Compound & System & Method & n(410 nm) & Birefringence at a wavelength of 410 nm \\
\hline
trigonal Li₂ZrF₆ & gap: HSE06, wavelength: 410, thickness: 500 & r2SCAN with independent particles and HSE06's gap, at 410 nm & 1.52 & 0.008 \\